Q: What does LDA give for SnTe (space group Pm-3m)?
A: The bulk modulus B is 52 GPa.
Experimentally, SnTe (cubic, Fm-3m) has a bulk modulus of 43.5 GPa (300 K).